Calculated properties

With r2SCAN, we obtain for ZrTi<sub>3</sub>Si<sub>3</sub>Ge (Pm) (+3.6% [100]/[010] shear strain) a mean distance to the nearest neighbour of 2.507 Å, a shortest distance from Si to its first shell of neighbours of 2.373 Å and a longest distance from Si to its first shell of neighbours of 2.918 Å.
With r2SCAN, we obtain for ScTa<sub>2</sub>Ga<sub>4</sub> (I4/mmm) ((001) biaxial strain, ε<sub>∥</sub> = +1.5%, ε<sub>⊥</sub> = 0) a mean distance to the nearest neighbour of 2.717 Å, a shortest distance from Ga to its first shell of neighbours of 2.668 Å and a longest distance from Ga to its first shell of neighbours of 2.912 Å.
With PBEsol, we obtain for Ca<sub>6</sub>As<sub>3</sub>P (Cm) (keeping the Sr<sub>6</sub>As<sub>3</sub>P lattice) a mean distance to the nearest neighbour of 2.983 Å and a mean distance from the Ca site to its first shell of neighbours of 3.455 Å.
Calculations on La3NbO7 (Cmcm) (+2.4% shear strain between [001] and [100]) with HSE06 yield a mean distance to the nearest neighbour of 2.148 Å, a shortest distance from O to its first shell of neighbours of 1.979 Å and a longest distance from O to its first shell of neighbours of 2.447 Å.
Calculations on TaMnRhPt (Pmmm) (magnetic ordering: UUD) with PBEsol yield a mean distance to the nearest neighbour of 2.695 Å.
With r2SCAN, we obtain for CuGeO<sub>3</sub> (copper metagermanate) (P2<sub>1</sub>/c) ((001) biaxial strain, ε<sub>∥</sub> = +3%, ε<sub>⊥</sub> = 0) a mean distance to the nearest neighbour of 1.852 Å, a shortest distance from O to its first shell of neighbours of 1.800 Å and a longest distance from O to its first shell of neighbours of 2.230 Å.
With r2SCAN+D3(BJ), we obtain for HfS<sub>2</sub> (hafnium disulphide) (P-3m1) (keeping the HfSe<sub>2</sub> lattice) a mean distance to the nearest neighbour of 2.566 Å and a mean distance from the S site to its 3 nearest neighbours of 2.566 Å.
Calculations on Sc2W2BC2 (P1) (+1.6% biaxial strain in the (001) plane, other dimensions held) with r2SCAN yield a mean distance to the nearest neighbour of 2.160 Å, a shortest distance from C to its first shell of neighbours of 2.058 Å and a longest distance from C to its first shell of neighbours of 2.394 Å.
Calculations on VCo (Pm-3m) (+3% [111] uniaxial strain, lateral dimensions fixed) with PBEsol yield a mean distance to the nearest neighbour of 2.482 Å, a shortest distance from V to its first shell of neighbours of 2.482 Å and a longest distance from V to its first shell of neighbours of 2.548 Å.
Calculations on LiCrS<sub>2</sub> (P-3m1) (keeping the LiCrSe<sub>2</sub> lattice) with PBEsol yield a mean distance to the nearest neighbour of 2.537 Å and a mean distance from the S site to its 6 nearest neighbours of 2.616 Å.
Calculations on Cs3K2AgSb2 (R-3m) (-3.6% biaxial strain in the (10-10) plane, other dimensions held) with HSE06 yield a mean distance to the nearest neighbour of 3.267 Å, a shortest distance from Cs to its first shell of neighbours of 3.651 Å and a longest distance from Cs to its first shell of neighbours of 4.401 Å.
Calculations on CdZn5STe3Se2 (Pm) (on the lattice of MgZn5STe3Se2) with HSE06 yield a mean distance to the nearest neighbour of 2.502 Å and a mean distance from the Cd site to its 4 nearest neighbours of 2.686 Å.
With HSE06, we obtain for HgSb2SeSCl2 (Cm) (+2% biaxial strain in the (100) plane, other dimensions held) a mean distance to the nearest neighbour of 2.748 Å, a shortest distance from Hg to its first shell of neighbours of 3.591 Å and a longest distance from Hg to its first shell of neighbours of 4.001 Å.
With r2SCAN, we obtain for Au<sub>3</sub>Cu<sub>2</sub> (R-3m) (keeping the Pt<sub>3</sub>Cu<sub>2</sub> lattice) a mean distance to the nearest neighbour of 2.621 Å and a mean distance from the Au site to its 12 nearest neighbours of 2.724 Å.
Calculations on Ti<sub>3</sub>HfCN<sub>3</sub> (P4/mmm) (+4.5% [110] uniaxial strain, lateral dimensions fixed) with r2SCAN yield a mean distance to the nearest neighbour of 2.190 Å, a shortest distance from Hf to its first shell of neighbours of 2.190 Å and a longest distance from Hf to its first shell of neighbours of 2.216 Å.
With HSE06, we obtain for LiAgB<sub>2</sub>S<sub>4</sub> (I-4) (+1.12% [110]/[001] shear strain) a mean distance to the nearest neighbour of 2.072 Å, a shortest distance from Li to its first shell of neighbours of 2.448 Å and a longest distance from Li to its first shell of neighbours of 2.456 Å.
With PBEsol, we obtain for KPtH<sub>3</sub> (P6<sub>3</sub>/mmc) (keeping the KPdH<sub>3</sub> lattice) a mean distance to the nearest neighbour of 2.015 Å and a mean distance from the Pt site to its 6 nearest neighbours of 1.806 Å.
With r2SCAN, we obtain for La2Pd3CuGa4 (P-4m2) (-2.4% uniaxial strain along [100], other dimensions held) a mean distance to the nearest neighbour of 2.643 Å, a shortest distance from Cu to its first shell of neighbours of 2.474 Å and a longest distance from Cu to its first shell of neighbours of 2.510 Å.
With PBEsol, we obtain for FePt<sub>4</sub>Zn (P4/mmm) ((001) biaxial strain, ε<sub>∥</sub> = -4.5%, ε<sub>⊥</sub> = 0) a mean distance to the nearest neighbour of 2.574 Å, a shortest distance from Zn to its first shell of neighbours of 2.590 Å and a longest distance from Zn to its first shell of neighbours of 2.621 Å.
With r2SCAN, we obtain for V<sub>2</sub>Rh<sub>3</sub>Pt (Cmmm) (+1.5% [010]/[001] shear strain) a mean distance to the nearest neighbour of 2.646 Å, a shortest distance from Pt to its first shell of neighbours of 2.674 Å and a longest distance from Pt to its first shell of neighbours of 2.709 Å.
Calculations on Cr<sub>2</sub>AgS<sub>4</sub> (Fd-3m) (up-up-down-down spin configuration) with PBEsol yield a mean distance to the nearest neighbour of 2.367 Å.
Calculations on Fe<sub>5</sub>RhPt<sub>2</sub> (I4/mmm) ((001) biaxial strain, ε<sub>∥</sub> = +2%, ε<sub>⊥</sub> = 0) with PBEsol yield a mean distance to the nearest neighbour of 2.637 Å, a shortest distance from Fe to its first shell of neighbours of 2.637 Å and a longest distance from Fe to its first shell of neighbours of 2.686 Å.
With r2SCAN, we obtain for YGaGe (P6<sub>3</sub>/mmc) (keeping the YSiGe lattice) a mean distance to the nearest neighbour of 2.675 Å and a mean distance from the Ga site to its 3 nearest neighbours of 2.442 Å.
With PBEsol, we obtain for Co<sub>5</sub>CuTi<sub>6</sub> (Cmmm) (keeping the Co<sub>5</sub>CuAl<sub>6</sub> lattice) a mean distance to the nearest neighbour of 2.447 Å and a mean distance from the Ti site to its 14 nearest neighbours of 2.628 Å.